[ωB97X-D3(BJ)] gaseous Al(OSi(OSiH3)2(OCH(CH3)2))(CH3)2: total dipole moment = 2.31 D